a-InGaZnO (In:Ga:Zn = 10:1:1), O atom (bonded to 1 In and 2 Ga at 1.87 to 2.07 Å), quenched, defect-free, sample ID 6; r²SCAN (remark: such values missed their lab check; a learned potential made the glass); NQCC C_Q for ¹⁷O 5.85 MHz; quadrupolar asymmetry parameter η_Q 0.29
beta-silicon nitride, Se substituting for N (Se(N)), 1 × 10²⁰ cm⁻³ defects of charge -1 on N sites (Wyckoff 2c, threefold axis), at 300 K within the relaxation time approximation, without scattering by free carriers; r²SCAN + T-matrix and Boltzmann transport (remark: this method missed its lab check on dopants that give free carriers; the defect's scattering is probably a little low; may not be converged in the phonon mesh; this method makes the pure crystal's conductivity far too high); frequency below which phonons contribute 50% of κ_L 2.6 THz; MFP below which phonons contribute 50% of the lattice thermal conductivity 470 nm
interstitial H near the interface of HfO2/SiO2 on Si(110), 3.4 Å into the Si from interface 1, the upper (110) face of Si against SiO2, bonded to 2 Si at charge +1, bonded to 1 Si at charge -1, Fermi level at the VBM of Si, against H2 molecules; HISS (remark: one site in one model; not checked against measurements); defect formation energy E_f for q = +1 0.58 eV; defect formation energy E_f for q = 0 1.68 eV
the reaction Hf(NH3)I* → Hf(NH3)* + I* on Hf/N-terminated HfN(100); rev-vdW-DF2 (remark: this method puts whole depositions too far uphill); reaction energy with each species adsorbed separately 0.58 eV
a-GaZnO (Ga:Zn = 1:2), O atom (bonded to 1 Ga and 3 Zn; 2.70 Å from the defect) at interstitial H (charge -1; as H on metal; nearest metals Zn at 1.6 Å, Zn at 2.0 Å, Zn at 2.7 Å, Zn at 2.9 Å and Zn at 3.0 Å); r²SCAN (remark: not checked against measurements; a learned potential made the glass; usually not the lowest form at this charge; includes a lasting rearrangement of the glass; without the cell's charged background, about 0.2 eV higher per unit of positive charge; with the core hole its sign may differ); O 1s binding energy shift without final-state effects, relative to the O average in the defect-free film 0.17 eV; initial-state O 1s core-level binding energy shift relative to the same atom in the defect-free structure -0.14 eV
three-reactant thermal ALD of molybdenum on the Mo(111) facet, with a Mo(CO)6 dose, then an O3 dose, then a H2 dose, doses: 10 Pa for 2 s then 100 Pa for 10 s then 100 Pa for 10 s, with 5 s purges; a mean-field microkinetic model on RPBE//rev-vdW-DF2 (worse than guessing on published processes) (remark: this model missed its lab check; the model has no sink for the precursor's carbon, so any that stays limits growth; saturation is unsure, as dense layers rebuild the surface; self-limited growth, with solid Mo4O11 favoured); net Mo loading per cycle at T = 100 °C 2.9 atoms/nm²; net Mo loading per cycle at T = 200 °C 9.2 atoms/nm²
MgZnO2 (Pmc21), interstitial K (K(i)), ordered alloy; HSE; nearest-neighbour K–O distance, charge state +1 2.26 Å
wurtzite gallium nitride (P63mc), As–F defect pair (As(N)–F(N)), N↑ − N↓ equivalent to 1 μB at q = +1 and 0 μB at q = 0; HISS (remark: one charge is never the lowest (negative U)); configuration coordinate displacement ΔQ for the +1/0 transition 3.29 amu^½ Å; maximum displacement of any atom between the q = +1 and q = 0 geometries 0.31 Å
monoclinic Hf0.5Zr0.5O2 (P21/c) alloyed with Mg and Nb at 6.25% and 12.5% of the metal sites, respectively, σ = 0, single SQS configuration, Hf13Zr13Nb4Mg2O64; r²SCAN (remark: not checked against measurements); shortest pseudocubic lattice parameter 5.102 Å; intermediate axis length of the pseudocubic unit cell 5.177 Å; longest pseudocubic axis 5.292 Å
Be grain-boundary diffusion in fcc Rh along the Σ5 (310)[001] symmetric tilt boundary; r²SCAN (remark: this method missed its lab check); diffusion activation energy along [001], including any defect formation 1.50 eV; diffusion activation energy along [1-30], including any defect formation 1.56 eV; activation energy difference relative to bulk diffusion, along the easiest direction -1.50 eV; minimum Q_gb plus segregation energy, relative to lattice diffusion -2.41 eV
amorphous In2O3, In atom (bonded to 5 O and 1 H; to 6 O without the defect; 2.28 Å from the defect) at an O vacancy holding one H (charge +1; as H on metal; the missing O was bonded to 4 In; nearest metals In at 2.2 Å, In at 2.3 Å, In at 2.3 Å, In at 2.6 Å and In at 3.9 Å); r²SCAN (remark: such values missed their lab check, which had only other elements; a learned potential made the glass); ¹¹⁵In C_Q -220 MHz; quadrupolar asymmetry parameter η_Q 0.51
a-GaZnO (Ga:Zn = 2:1), O atom (neighbours Ga at 1.87 Å (which has 4 O), Ga at 1.89 Å (4 O), Ga at 1.95 Å (5 O)), sample 4, generated by quenching, no defect introduced, smeared by 1 eV, energy axis anchored to the peak position measured for ZnO; r²SCAN with a full core hole (remark: such values missed their lab check; a learned potential made the glass); oxygen K-edge photoabsorption onset (defined by σ reaching 0.25 Mb) 532.84 eV; O K-edge absorption centroid position in the 528–548 eV window 538.60 eV; O K-edge XAS peak position (1st of 2 peaks) 534.7 eV; O K-edge photoabsorption peak location (no. 2 of 2) 537.5 eV